At the DFT-HSE06 level, an yttrium-site vacancy (VY) in cubic Y2O3 (charge +1, spin 1, on the Y site with 6 O at a mean 2.28 Å, about C1 symmetry, nucleus: O with 3 Y at 2.15 to 2.26 Å, 3.29 Å from the atom with the most spin) (remark: the state is in doubt) shows a principal component of A(¹⁷O) with the smallest absolute value of 0.22 MHz, a ¹⁷O HFC principal value Aii (second largest in magnitude) of 0.50 MHz, a ¹⁷O A-tensor eigenvalue of largest magnitude of -4.76 MHz and a core spin-polarisation contribution to A_iso(¹⁷O) of 1.46 MHz.
At the DFT-HSE06 level, a copper-on-hafnium substitution (CuHf) in ordered Hf0.5Zr0.5O2 [Pc, monoclinic] (polar orthorhombic phase, Hf and Zr in alternate (001) planes, charge -1, spin 1, about C1 symmetry, nucleus: O with 1 Cu at 2.09 Å, 1 Hf at 2.13 Å and 2 Zr at 2.13 to 2.25 Å, 2.09 Å from the atom with the most spin) shows a principal component of A(¹⁷O) with the smallest absolute value of -11.0 MHz, a ¹⁷O HFC principal value Aii (second largest in magnitude) of -11.6 MHz, a ¹⁷O A-tensor eigenvalue of largest magnitude of -47.6 MHz and a core spin-polarisation contribution to A_iso(¹⁷O) of 9.97 MHz.
At the DFT-HSE06 level, the vacancy-hydrogen pair (V_O–H_i) in α-Al2O3 (charge 0, spin 1/2, about C1 symmetry, nucleus: O with 4 Al at 1.82 to 2.00 Å, 4.52 Å from the atom with the most spin) (remark: this charge is never the stable one) shows a principal component of A(¹⁷O) with the smallest absolute value of -39.0 MHz, a ¹⁷O HFC principal value Aii (second largest in magnitude) of -39.1 MHz, a ¹⁷O A-tensor eigenvalue of largest magnitude of -51.6 MHz and a core spin-polarisation contribution to A_iso(¹⁷O) of 2.62 MHz.
According to DFT-HSE06, a nickel-on-hafnium substitution (NiHf) in m-HfO2 (charge +2, spin 1, about C1 symmetry, nucleus: O with 3 Hf at 2.02 to 2.18 Å, 2.76 Å from the atom with the most spin) (remark: a lower, rearranged state exists) has a principal component of A(¹⁷O) with the smallest absolute value of -0.56 MHz, a ¹⁷O HFC principal value Aii (second largest in magnitude) of -1.12 MHz, a ¹⁷O A-tensor eigenvalue of largest magnitude of -12.9 MHz and a core spin-polarisation contribution to A_iso(¹⁷O) of 3.54 MHz.